crystal; symmetry; system; theory; remark; Si-29 contact hyperfine constant [MHz]; axial spin-dipolar term b of the ²⁹Si A-tensor (A∥ = a_iso + 2b) [MHz]
4H-SiC; P63mc; N on C's site next to Si on C's site, 4H polytype, charge 0, spin 1/2, on the hexagonal site of C and the quasi-cubic site of C, about Cs symmetry, nucleus: Si with 2 C at 1.87 Å, 1 N at 1.91 Å and 1 Si at 2.17 Å, with the most spin; r2SCAN on HSE06 geometries; "this charge is never the stable one; the isotropic part lacks core polarization"; -118; -17.0